Calculated properties

β-Si3N4(10-10) with 4.5 NH2 and 4.5 NH per nm², surface N atom (bonded to 2 H, and to O of the adsorbate; donating an H bond to N; 0.3 Å above the adsorbate-free surface's top heavy atom) beside reacted O2 (split into O (on Si) and H2NO (with NH2 from the slab, with no bond to the surface)), coverage 0.76 per nm² / HSE06 ΔSCF on r²SCAN+rVV10 geometries (remark: its lab check passed, but had no case like this; other products may be lower; less sure, as electrons probably drifted into a level that the hole pulls down) / core-level N 1s binding energy (from the vacuum level of the adsorbate-free surface, calibrated to one measured line) 405.69 eV / core-level N 1s binding-energy shift (relative to the substrate's own line) 4.29 eV